DFT results

We ran rev-vdW-DF2 on NH adsorbed on Ni(111) and found that its q_ads (Bader) is -0.61 e, its ΔΦ (after minus before adsorption) at one adsorbate per 0.85 nm² is -0.34 eV and its ω_max of the adsorbate (harmonic) is 3368 cm⁻¹.
We ran HSE06 on tetragonal TlCu₂Se₂ (I4/mmm, no. 139) (r2SCAN structure) and found that its product of bulk resistivity and electron mean free path for current along a, with constant mean free path is 17.3 ×10⁻¹⁶ Ω m², its ρ₀λ product along c (constant mean free path approximation) is 66.5 ×10⁻¹⁶ Ω m² and its ρ·λ (constant-MFP model, with ρ taken as 3/Tr σ) is 23.0 ×10⁻¹⁶ Ω m².
When migration of the Co_Nb–V_Nb pair in body-centered cubic columbium (path: the lowest for long-range travel) is calculated with RPBE (remark: an unconfirmed saddle), the migration barrier is 1.35 eV.
When near-interfacial V_O defect containing 2 added H atoms, a-HfO₂ on a-InGaZn₄O₇ (0.9 Å into the amorphous InGaZn4O7 from interface 2) is calculated with r2SCAN (remark: one site in one model; a nearby site is lower; a lower state of another sort isn't counted; a lower structure may be missing; the passivant doesn't stay bonded at the defect; not checked against measurements), the Eb (positive = bound) vs. 2 isolated interstitial H atoms 5.8 Å into a-InGaZn₄O₇, EF at the VBM of a-InGaZn₄O₇ is 0.86 eV.
When the gas-phase dissociation CF3CF2CHF2⁻ (much stretched) → CF3CF2CHF + F⁻ (parent molecule: 1,1,1,2,2,3,3-heptafluoropropane) is calculated with ωB97M-V//ωB97X-D3(BJ) (remark: not checked against measurements; the ion is at best metastable), the D(0 K) is 1.47 eV.
When missing O atom near the interface of amorphous HfO₂ with amorphous Al₂O₃ (4.1 Å into the amorphous HfO2 from interface 2, at a site bonded to 3 Hf) is calculated with HSE06 (remark: one site in one model; the glass itself may hold the carrier; a lower structure may be missing; this method missed its lab check), the defect level (+2/+1) above EV of a-HfO₂ is 4.79 eV, the (+2/+1) charge transition level below the CBM of amorphous HfO₂ is 0.77 eV, the defect level (+2/+1) above EV of a-Al₂O₃ is 4.53 eV and the (+2/+1) charge transition level below the CBM of amorphous Al₂O₃ is 0.91 eV.
We ran PBEsol (partly with r2SCAN force constants) + T-matrix on Mn incorporated on the C sublattice in 3C-SiC (F-43m) (charge state +1, 2 unpaired electrons, off-site Mn resembling a vacancy-interstitial pair) (remark: not checked against measurements; the defect's scattering is probably a little low; a weak resonance can come from the cell's size; leaves out scattering by the defect's spin or reorientation; from a small supercell, whose images affect the defect strongly) and found that its phonon-scattering resonance frequency f_res is 3.5 THz.
When the reaction IrCp(CO)2* + O* → Ir(cyclo[CCHCHCHCH])(CO)2* + OH* on Ir(211) is calculated with r2SCAN+rVV10//rev-vdW-DF2 (remark: this method puts whole depositions too far uphill; a pose with a barely broken bond is lower), the energy change of the surface reaction, each species adsorbed on its own is -0.57 eV.
When substitutional C at the N site in a freestanding β-ZrNCl monolayer is calculated with HSE06 (remark: one charge is never the lowest in HSE06 (negative U); such values missed their lab check), the (0/+) thermodynamic transition level above the valence band edge is 1.59 eV, the donor ionization energy (0/+) is 1.30 eV, the absolute (+1/0) transition level (vacuum level = 0) is -5.84 eV, the acceptor ionization energy (−/0) is 1.35 eV, the (−/0) thermodynamic transition level below the conduction band edge is 1.54 eV and the absolute (0/-1) transition level (vacuum level = 0) is -6.08 eV.
We ran r2SCAN on the Σ5 (001) twist grain boundary in bcc Fe (remark: this method missed its lab check; r2SCAN probably overstates its magnetism) and found that its interfacial energy of the grain boundary is 1.221 J/m^2 and its BFV (boundary free volume per unit area) is 0.34 Å.
We ran transition-state theory on rev-vdW-DF2//r2SCAN+rVV10 on H2O adsorbed on a full inhibitor layer of acetic acid (bound by AcOH + OH* → C2H3O2* + H2O; 3.9 per nm²) on a-Ta₂O₅ slab with 4.7 surface OH per nm² (1.27 nm² cell, gas at 10 Pa) (remark: r2SCAN+rVV10 missed its lab check on layers' densities and losses; includes a rearrangement of the surface; one patch of a glass that a learned potential made; the reference surface relaxed to a lower form; the slab has a lower form) and found that its common logarithm of the fraction of sites occupied by the intact molecule at equilibrium at 250 °C, disregarding reactions is -3.5.
When a Znᵢ center in rutile (titanium(IV) oxide) (with the pure elements as reservoirs) is calculated with rev-vdW-DF2 with HSE06 band edges (remark: a lower state may be missing; not checked against measurements), the formation energy ΔEf with the Fermi level at the center of the bandgap is -0.51 eV and the most stable charge state with the Fermi level at midgap is 2 e.
We ran LC-ωPBE-D3(BJ)/SMD//B3LYP-D4 on Si–O bond cleavage in Si(OH)₃-OSiF₃ (a cluster model of SiO₂) by HF in aqueous solution (3 further explicit waters, etchant at 1 mol/L, associative path) (remark: this method missed its lab check; the change with temperature is unreliable) and found that its log10 of the reaction rate per bond in 1/s from the Eyring equation at 80 °C with 1 M etchant is 4.3.
We ran RPBE//rev-vdW-DF2 on CH₂CNCH₂ adsorbed on the Al/Rh-terminated RhAl(110) surface (remark: the same calculation in rev-vdW-DF2 missed its lab check) and found that its formation energy relative to CH₄(g), NH₃(g) and H₂(g) is 5.35 eV.
We ran LAK on r2SCAN geometries on an In atom (bonded to 5 O; 3.13 Å from the defect) at an O vacancy holding one H (charge +1; as H on metal; the missing O was bonded to 2 In and 1 Ga; nearest metals In at 2.0 Å, Ga at 2.0 Å, In at 2.1 Å, Ga at 3.0 Å and In at 3.5 Å) in a-InGaZnO₄ at a low density of 5.24 g/cm³ (remark: such values missed their lab check, which had only other elements; a learned potential made the glass) and found that its indium-115 quadrupolar coupling C_Q is -389 MHz.
When the isolated neutral H–Rh diatomic system (lowest electronic state found, relative to the separate atoms) is calculated with scalar-relativistic ωB97M-V (remark: not checked against measurements), the pair interaction energy at an interatomic distance of 0.05 Å is 8504.1 eV, the pair interaction energy at an interatomic distance of 0.07 Å is 5315.7 eV, the pair interaction energy at an interatomic distance of 0.1 Å is 3100.2 eV, the pair interaction energy at an interatomic distance of 0.125 Å is 2143.9 eV, the pair interaction energy at an interatomic distance of 0.15 Å is 1554.3 eV and the pair interaction energy at an interatomic distance of 0.2 Å is 910.2 eV.
We ran ωB97M-V/C-PCM//B3LYP-D4 with no outer waters and a literature proton hydration energy on the aqueous equilibrium [Pt(OH)(H2O)3]⁺ ⇌ [Pt(OH)2(H2O)2] + H⁺ (remark: the same calculation in ωB97M-V/SMD missed its lab check) and found that its dissociation constant (pKa, 25 °C) is 0.0.
We ran scalar-relativistic CCSD(T) on the isolated neutral O–Te diatomic system (lowest electronic state found, classical scattering by the repulsive part of the potential, by centre-of-mass energy) (remark: not checked against measurements) and found that its momentum transfer cross-section σmt at a collision energy of 100 eV is 3.16 Å², its momentum transfer cross-section σmt at a collision energy of 300 eV is 1.88 Å², its momentum transfer cross-section σmt at a collision energy of 1000 eV is 0.915 Å² and its momentum transfer cross-section σmt at a collision energy of 3000 eV is 0.416 Å².
We ran scalar-relativistic r2SCAN on the isolated neutral Cs–Pb diatomic system (lowest electronic state found, spin-unrestricted) (remark: spin-contaminated, so the true ground state's may differ) and found that its difference between the numbers of majority- and minority-spin electrons at 0.9 Å is 1.
We ran r2SCAN on HSE06 geometries on the B_Si–Fᵢ pair in quartz (silicon(IV) oxide) (P3₂21, no. 154) (charge -1, spin 1/2, about C1 symmetry, nucleus: O with 2 Si at 1.66 to 1.84 Å, part of the defect and with the most spin) (remark: the sign means little, as η is near 1) and found that its electric quadrupole interaction constant eQV_zz/h of O-17 is -7.72 MHz.
We ran rev-vdW-DF2//r2SCAN+rVV10 on the reaction Ge2H6(g) → GeH3* + GeH3* (dissociative adsorption; GeH3 goes to the Si atom and GeH3 to the Ge atom) at the two atoms of one dimer (bare Si and bare Ge) on hydrogen-covered Si₀.₅Ge₀.₅ (001) surface with 2×1 periodicity, apart from the reaction site, with in-plane lattice constrained to silicon (ε = −2.0%) (2.36 nm² cell) (remark: r2SCAN+rVV10 missed its lab check on barriers; a lower path may exist; one random arrangement of the alloy) and found that its activation energy from the adsorbed state is 0.82 eV, its saddle-point energy relative to the separated reactants is 0.24 eV and its Ea,overall (largest energy increase from any state to a later one) is 0.82 eV.
When tetragonal Ta₂Be (I4/mcm, no. 140) ((110) top surface, current along [001], single crystal with fully diffuse surfaces) is calculated with r2SCAN + a Boltzmann size-effect model (remark: not checked against measurements; its bulk resistivity comes from a calculation that missed its lab check), the ρ_film (5 nm, 295 K) is 29.4 μΩ cm, the ρ_film (10 nm, 295 K) is 26.0 μΩ cm and the ρ_film (20 nm, 295 K) is 24.3 μΩ cm.
We ran r2SCAN+rVV10 on one NH3 molecule in amorphous carbon hydrogenated to 36 at.% H (model composition C₉₆H₅₄) (at one cell's bottleneck, in a ring of 26 C atoms, centred 1.48 Å from the nearest atom of the undisturbed glass, closest contact N to H 1.78 Å, at the transition state) (remark: the glass is a bond-switching model; for the intact gas, which may also react with the glass) and found that its rigid-host harmonic ω_max of the guest is 3630 cm⁻¹, its 2nd highest harmonic normal-mode frequency of the gas species with the glass network fixed is 3610 cm⁻¹, its 3rd highest harmonic eigenfrequency of the guest with the glass immobilised is 3490 cm⁻¹, its ω_harm of the guest (4th highest mode, fixed host) is 1680 cm⁻¹, its ω_harm of the guest (5th highest mode, fixed host) is 1670 cm⁻¹ and its ω_harm of the guest (6th highest mode, fixed host) is 1180 cm⁻¹.
When the conversion of adsorbed Al(CH₃)₂ and adsorbed TaF₅ into adsorbed Al(CH₃)₂F and adsorbed TaF₄ on Al-terminated Al₃Ta(110) is calculated with harmonic transition-state theory on RPBE//rev-vdW-DF2, the log10 of the forward rate coefficient in s⁻¹ per surface site at 200 °C, for unit coverages of the reactants is 11.0, the log10 of the forward rate coefficient in s⁻¹ per surface site at 300 °C, for unit coverages of the reactants is 11.2, the log10 of the forward rate coefficient in s⁻¹ per surface site at 400 °C, for unit coverages of the reactants is 11.4 and the log10 of the backward rate constant in site⁻¹ s⁻¹ at 300 °C and unit coverages is 4.1.
When SbI₃(s) (molecular crystal, space group R-3, 2 formula units per primitive cell) is calculated with r2SCAN-D4//rev-vdW-DF2 (remark: the same calculation in rev-vdW-DF2 missed its lab check on differences between like compounds; melting and decomposition are ignored; the crystal's bond lengths may be wrong, to judge by measurements; the molecule's bonding changes as it leaves the crystal), the log10 VP (Pa, 25 °C) is -1.2, the log10 VP (Pa, 200 °C) is 4.6, the log10 VP (Pa, 250 °C) is 5.5, the log10 VP (Pa, 300 °C) is 6.3 and the T_sub(P_vap = 1 Torr) is 378 K.
We ran r2SCAN+rVV10 on SiH2I2 adsorbed on a full inhibitor layer of butanethiol (bound by BuSH → C4H9S* + ½ H2; 6.1 per nm²), less one molecule per cell, on bare Cu(111) surface (1.48 nm² cell) (remark: not checked against measurements) and found that its adsorption energy for molecular (undissociated) adsorption, negative if favorable is -0.85 eV.
When a P_Si center in tetragonal HfSiO₄ (hafnium(IV) silicate) (I4₁/amd, no. 141) (net spin 1 μB at charge -2 and 0 μB at charge -3) is calculated with DD-r2SCAN (remark: one charge is never the lowest (negative U); it has rearranged away from the named sites), the (3−/2−) thermodynamic transition level above the valence band edge is 6.69 eV and the (3−/2−) thermodynamic transition level below the conduction band edge is 1.89 eV.
When SiCl₄ adsorbed on an amorphous HfO₂ surface carrying 6.7 F per nm² (coverage 0.84 per nm², intact) is calculated with r2SCAN+rVV10 (remark: not checked against measurements; one small patch, and a learned potential made the glass; the surface is metastable, as it has a lower form; at best metastable, as a reacted form is lower in r2SCAN+rVV10), the adsorption energy (negative if bound) is -0.76 eV.
When the initial complex formed by Ta(CH₃)₃Cl₂ and Si₂H₆ en route to Ta(SiH₃)(CH₃)₃Cl and SiH₃Cl via gas-phase silylation (singlet) is calculated with ωB97X-D3(BJ), the d(Ta–Cl) for the bond broken by the reaction is 2.33 Å, the Mayer bond order of the Ta–Cl bond broken in the reaction is 1.11, the length of the Si-Si bond cleaved in the reaction is 2.33 Å, the Si–Si Mayer bond order (breaking bond) is 0.94, the distance between the Ta and Si atoms that become bonded in the reaction is 4.36 Å and the MBO(Ta–Si) for the bond formed during the reaction is 0.03.
When EtCOOH adsorbed on Si(100)-(2×1), with one H on each dimer atom (coverage 0.85 per nm², intact) is calculated with rev-vdW-DF2//r2SCAN+rVV10 (remark: not checked against measurements; at best metastable, as a reacted form is lower in r2SCAN+rVV10), the adsorption energy (negative if bound) is -0.34 eV.
When PtF3 adsorbed on Si-terminated PtSi(011) (axes b < a < c) is calculated with detailed balance with unit sticking on optB88-vdW//rev-vdW-DF2 (remark: the same calculation in rev-vdW-DF2 missed its lab check on binding energies; some starts fell apart, so it may be short-lived), the log10(kd/s⁻¹) for desorption at 200 °C is -38.1, the log10(kd/s⁻¹) for desorption at 300 °C is -28.4 and the log10(kd/s⁻¹) for desorption at 400 °C is -21.6.
When Be-doped rock-salt MgO (4 Be replacing Mg in 16 formula units) (one quasi-random cell, (111) film at -2% biaxial strain, space group P1, pseudocubic axes a ≤ b ≤ c) is calculated with r2SCAN+rVV10 (remark: not checked against measurements; for one orientation of the dopants), the lattice constant a is 4.082 Å, the length of lattice vector b is 4.104 Å, the unit-cell edge length c is 4.180 Å, the Vf.u. is 17.49 Å3 and the largest departure of a unit-cell angle from 90° is 2.3 °.